DFT results

[B3LYP-D4/C-PCM] TS3 (aq.) of OH⁻/N(CH₃)₄⁺ etching of the Ge-Si bond in cluster GeH(OH)₂-SiH₃ modelling SiGe, 3 further explicit waters, etchant at 1 mol/L, its parts already together, associative path; at this point: H transfer: Ge–Si(leaving group) distance = 4.227 Å, magnitude of the imaginary wavenumber = 1114 cm-1